DFT results

K2PdS2(1 0 0) surface [No. 71], 10.8 Å thin film; r2SCAN; calculated smallest direct gap 0.820 eV
perovskite CaCrO3(0 0 1) surface, 5.2 Å thin film; r2SCAN+rVV10 (remark: not the ground state); magnetic moment per atom 0.40 μB/atom